Ga6AlPAs6 in R3m, no. 160, neutral Ga vacancy (V(Ga)) (site 6 of 6), 42-atom cell | HSE06 | theoretical maximum gap around the Fermi energy: 0.707 eV | theoretical occupied-unoccupied gap: 0.000 eV